Computed values

monoclinic hafnia, interstitial N atom, charge +2, spin 1/2, about C1 symmetry, nucleus: Hf with 7 O at 2.03 to 2.26 Å and 1 N at 2.93 Å, 2.93 Å from the atom with the most spin
functional: hybrid DFT (HSE06)
net spin on the atom (in its Voronoi cell): 0.007 electrons
net s spin on the atom (in its PAW sphere): 0.001 electrons
net p spin on the atom (in its PAW sphere): 0.001 electrons
net d spin on the atom (in its PAW sphere): 0.004 electrons

4H-SiC in P63mc, interstitial Fe, 4H polytype, charge -1, spin 1/2, about C1 symmetry, nucleus: Si with 4 C at 1.78 to 1.90 Å, 3.8 Å from the atom with the most spin
functional: r2SCAN on HSE06 geometries
net spin on the atom (in its Voronoi cell): 0.003 electrons

diamond cubic Si in Fd-3m, interstitial H next to interstitial O, charge 0, spin 1/2, about Cs symmetry, nucleus: Si with 1 H at 1.72 Å and 3 Si at 2.32 Å, with the most spin
functional: hybrid DFT (HSE06)
remark: this charge is never the stable one; probably depends on the cell's size
net spin on the atom (in its Voronoi cell): 0.200 electrons
net s spin on the atom (in its PAW sphere): 0.010 electrons
net p spin on the atom (in its PAW sphere): 0.081 electrons

β-silicon nitride in #176, interstitial H atom adjacent to P incorporated on the Si sublattice, charge +1, spin 1/2, about C1 symmetry, nucleus: Si with 4 N at 1.72 to 1.78 Å, 2.7 Å from the atom with the most spin, mean of 2 alike
functional: r2SCAN on HSE06 geometries
remark: this charge is never the stable one
net spin on the atom (in its Voronoi cell): -0.001 electrons

α-quartz SiO2 in P3221, Zr on Si's site, charge -1, spin 1/2, about C2 symmetry, nucleus: Si with 4 O at 1.58 to 1.63 Å, 3.21 Å from the atom with the most spin, mean of 2 alike
functional: DD-PBE0 on HSE06 geometries
remark: a lower, rearranged state exists
net spin on the atom (in its Voronoi cell): 0.006 electrons